{"compound": "H-covered Si(001)-2×1, strained by −3.0% in its plane", "system": "reaction GeH4(g) + H* → GeH3* + H2(g) (exchange with a surface group; the two bonds swap partners) at a surface Si atom, 2.22 nm² cell", "method": "transition-state theory on ωB97M-V//r2SCAN+rVV10", "remark": "not checked against measurements; a lower path may exist", "log10 of the reaction rate per free site in s⁻¹ from the gas at 1 Torr and 400 °C": -17.0, "log10 of the reaction rate per free site in s⁻¹ from the gas at 1 Torr and 600 °C": -12.2, "log10 of the reaction rate per free site in s⁻¹ from the gas at 1 Torr and 800 °C": -9.1, "log10 of the reaction rate per free site in s⁻¹ from the gas at 1 Torr and 1000 °C": -7.0, "log10(k/s⁻¹) from the adsorbed state at 400 °C": -9.4}
{"compound": "α-cristobalite SiO2(101) with 2.4 -OSi(CH3)3 nm⁻² and 2.4 OH nm⁻²", "system": "etch step (*O)Si(CH3)3 + HF(g) → (*O)SiF(CH3)2 + CH4(g) (HF replacing CH3), lateral cell area of 1.63 nm²", "method": "transition-state theory on ωB97M-V//r2SCAN+rVV10 with a CCSD(T) cluster correction", "remark": "r2SCAN+rVV10 missed its lab check on barriers", "log10 of the reaction rate per free site (s⁻¹) from the gas at 1 Torr and 25 °C": -22.8, "log10 of the reaction rate per free site (s⁻¹) from the gas at 1 Torr and 250 °C": -12.0, "log10 of the reaction rate per free site (s⁻¹) from the gas at 1 Torr and 600 °C": -6.2, "log10(k/s⁻¹) from the adsorbed state at 25 °C": -18.3, "log10(k/s⁻¹) from the adsorbed state at 250 °C": -5.4, "log10(k/s⁻¹) from the adsorbed state at 600 °C": 1.5}
{"compound": "clean Si(001)-2×1 with one Ge atom at the nearest top-layer site of the same type, not bonded to the site", "system": "reaction SiH4(g) → SiH3* + H* (dissociative adsorption) at the two atoms of one dimer (bare Si and bare Si), 2.36 nm² slab cell", "method": "transition-state theory on HSE06-D3(BJ)//r2SCAN+rVV10", "remark": "r2SCAN+rVV10 missed its lab check on barriers", "log10 of the reaction rate per free site in s⁻¹ from the gas at 1 Torr and 400 °C": 4.0, "log10 of the reaction rate per free site in s⁻¹ from the gas at 1 Torr and 600 °C": 3.8, "log10 of the reaction rate per free site in s⁻¹ from the gas at 1 Torr and 800 °C": 3.7, "log10 of the reaction rate per free site in s⁻¹ from the gas at 1 Torr and 1000 °C": 3.7, "log10(k/s⁻¹) from the adsorbed state at 400 °C": 9.8, "log10(k/s⁻¹) from the adsorbed state at 600 °C": 10.3}